{"formula": "orthorhombic Fe2Pt", "sg": "Pnma", "xc": "PBEsol", "lattice constant a [angstrom]": 5.234, "cell parameter along the b axis [angstrom]": 3.705, "lattice parameter c [angstrom]": 7.912}
{"formula": "tetragonal BaCaRh2Ge2", "sg": "P4mm", "case": "Si on the Ge site (site 2 of 2), sublattice concentration 1/8", "xc": "r²SCAN", "lattice constant a [angstrom]": 4.153, "lattice parameter c [angstrom]": 8.530, "average distance from the dopant site to its 4 nearest neighbors [angstrom]": 2.360, "volume change per atom [%]": -0.265}